## Ga<sub>6</sub>Se<sub>3</sub>Te<sub>2</sub>S, neutral vacant Se site (Vac<sub>Se</sub>) (site 2 of 2) in a sheet, 36-atom cell
PBE+D3(BJ) results
remark: doubtful
valence band maximum below the vacuum level: 5.42 eV

## CSi3 (space group R3m), P substituting for Si (next to 3 C), 1 in 21
PBE+D3 results
remark: doubtful
density of states N(E) averaged over approximately E<sub>F</sub> ± 0.4 eV: 0.155 states/eV per atom

## (110) AgPbSn surface (space group Fmmm, orthorhombic), 9.9 Å film
DFT-r2SCAN results
remark: doubtful
density of states N(E) averaged over approximately E<sub>F</sub> ± 0.2 eV: 0.426 states/eV per atom

## MnNiAl (space group P6<sub>3</sub>/mmc, hexagonal)
DFT-PBE results
density of states N(E) averaged over approximately E<sub>F</sub> ± 0.2 eV: 0.647 states/eV per atom
electron spin polarization in an energy window around E<sub>F</sub>: -43.42 %
largest single-site spin moment (m<sub>max</sub>): 2.960 μ_B

## TiTaSi<sub>4</sub> (space group Amm2, orthorhombic), neutral Ti-on-Ta antisite defect (Ti<sub>Ta</sub>), 30-atom cell, from the pure elements
MACE-MPA-0 (machine-learned potential) results
energy of formation: -0.61 eV

## SbAsO<sub>4</sub>, 2D sheet
DFT-PBEsol results
electron affinity (EA): 3.24 eV

## (100) SrAgSeF surface (space group P4/nmm, tetragonal), 8.4 Å film
HSE06@PBE results
valence band maximum below the vacuum level: 4.40 eV

## (001) Hf<sub>2</sub>NbN<sub>3</sub> surface (space group Immm, orthorhombic), 4.7 Å film
DFT-PBEsol results
mean NN distance: 2.165 angstrom
geometric slab thickness excluding atomic radii: 2.995 angstrom
minimum interatomic distance: 2.157 angstrom

## PbSiC2 (space group P63mc)
SevenNet-l3i5 (machine-learned potential) results
atomic volume: 14.0 Å³/atom

## Hf<sub>2</sub>Zr<sub>2</sub>CN<sub>3</sub> (space group P-3m1, trigonal)
MACE-MPA-0 (machine-learned potential) results
ΔE<sub>f</sub>: -1.52 eV per atom

## TiNbSi<sub>4</sub> (space group Amm2, orthorhombic), neutral vacant Si site (Vac<sub>Si</sub>) (site 2 of 4), 30-atom cell
DFT-r2SCAN results
density of states N(E) averaged over approximately E<sub>F</sub> ± 0.4 eV: 0.307 states/eV per atom

## Fe2SeS, sheet
DFT (LDA) results
work function φ: 4.51 eV